Calculated properties

We ran LDA on the (1 1 1) facet of molybdenum (Mo) [Im-3m, no. 229] (film 5.4 angstroms in thickness) (remark: doubtful: it includes the strain energy of another functional's geometry) and found that its E_surf is 3.53 J m⁻². When Mo (Im-3m) is measured, the mean surface energy is 1.96 J/m² (at melting point).